Within r2SCAN meta-GGA, SrRhAs [P2$_{1}$3] is found to have a phonon-limited resistivity at 300 K along the most conductive direction (r2SCAN) of 51.01 μΩ cm, a maximum-to-minimum directional resistivity ratio from the r²SCAN functional of 1, a ρ$_{ph}$(77 K) from Ziman's formula with r2SCAN of 9.31 μΩ cm, a temperature coefficient of the phonon-limited resistivity at 300 K in r2SCAN of 0.354 % per K, an electron transport lifetime τ$_{tr}$ at 300 K (Drude model, r2SCAN) of 17.2 fs and a r2SCAN plasma frequency of 2.36 eV. AcPdSi$_{3}$ [I4mm] was studied in r2SCAN meta-GGA, where its phonon-limited resistivity at 300 K along the most conductive direction (r2SCAN) equals 12.74 μΩ cm, its maximum-to-minimum directional resistivity ratio from the r²SCAN functional equals 3.71, its ρ$_{ph}$(77 K) from Ziman's formula with r2SCAN equals 2.13 μΩ cm, its temperature coefficient of the phonon-limited resistivity at 300 K in r2SCAN equals 0.383 % per K, its electron transport lifetime τ$_{tr}$ at 300 K (Drude model, r2SCAN) equals 11.6 fs and its r2SCAN plasma frequency equals 5.01 eV. Within r2SCAN meta-GGA, Zr3Pb [I4/mmm] is found to have a phonon-limited resistivity at 300 K along the most conductive direction (r2SCAN) of 51.88 μΩ cm, a maximum-to-minimum directional resistivity ratio from the r²SCAN functional of 1.5, a ρ$_{ph}$(77 K) from Ziman's formula with r2SCAN of 10.81 μΩ cm, a temperature coefficient of the phonon-limited resistivity at 300 K in r2SCAN of 0.351 % per K, an electron transport lifetime τ$_{tr}$ at 300 K (Drude model, r2SCAN) of 5.8 fs and a r2SCAN plasma frequency of 3.80 eV. Within r2SCAN meta-GGA, Li2NiGa [F-43m] is found to have a phonon-limited resistivity at 300 K along the most conductive direction (r2SCAN) of 8.28 μΩ cm, a maximum-to-minimum directional resistivity ratio from the r²SCAN functional of 1, a ρ$_{ph}$(77 K) from Ziman's formula with r2SCAN of 1.19 μΩ cm, a temperature coefficient of the phonon-limited resistivity at 300 K in r2SCAN of 0.38 % per K, an electron transport lifetime τ$_{tr}$ at 300 K (Drude model, r2SCAN) of 12.3 fs and a r2SCAN plasma frequency of 6.93 eV.